DFT results

crystal & symmetry & functional & result \\
\hline
Al3GaMn & Imma & DFT-r2SCAN & absolute value of eQV_zz/h at the gallium nucleus 58.2 MHz; position of the highest-frequency peak in the gallium NQR spectrum 29.5 MHz \\
RuInSr2O6 & Fm-3m & DFT-r2SCAN & absolute value of eQV_zz/h at the indium nucleus 0.322 MHz; position of the highest-frequency peak in the indium NQR spectrum 0.054 MHz; zz component of the Ru electric-field-gradient tensor in its principal axis system -0.075 ×10²¹ V/m²; EFG asymmetry (Ru) 0.00; absolute value of eQV_zz/h at the ruthenium nucleus 0.836 MHz; position of the highest-frequency peak in the ruthenium NQR spectrum 0.251 MHz \\
Y3ZnAl3Ge2 & P-62m & DFT-r2SCAN & absolute value of eQV_zz/h at the germanium nucleus 42.2 MHz; position of the highest-frequency peak in the germanium NQR spectrum 7.03 MHz \\
CrSe3O8H & P21/c & r2SCAN+U & absolute value of eQV_zz/h at the hydrogen nucleus 0.195 MHz; position of the highest-frequency peak in the hydrogen NQR spectrum 0.155 MHz \\
ZnCs2I2Br2 & Ama2 & r2SCAN+rVV10 & absolute value of eQV_zz/h at the iodine nucleus 536 MHz; position of the highest-frequency peak in the iodine NQR spectrum 161 MHz \\
CuLa2CsSe4 & Cmcm & r2SCAN+rVV10 & absolute value of eQV_zz/h at the lanthanum nucleus 6.36 MHz; position of the highest-frequency peak in the lanthanum NQR spectrum 1.36 MHz; zz component of the Cu electric-field-gradient tensor in its principal axis system -2.09 ×10²¹ V/m²; EFG asymmetry (Cu) 0.47; absolute value of eQV_zz/h at the copper nucleus 11.1 MHz; position of the highest-frequency peak in the copper NQR spectrum 5.77 MHz \\
Np2CoRbS4 & Cmcm & DFT-r2SCAN & absolute value of eQV_zz/h at the cobalt nucleus 15.1 MHz; position of the highest-frequency peak in the cobalt NQR spectrum 3.03 MHz \\
BaZn2Al3 & P6/mmm & DFT-r2SCAN & absolute value of eQV_zz/h at the zinc nucleus 13.3 MHz; position of the highest-frequency peak in the zinc NQR spectrum 3.99 MHz; zz component of the Al electric-field-gradient tensor in its principal axis system 0.63 ×10²¹ V/m²; EFG asymmetry (Al) 0.62; absolute value of eQV_zz/h at the aluminum nucleus 2.22 MHz; position of the highest-frequency peak in the aluminum NQR spectrum 0.624 MHz \\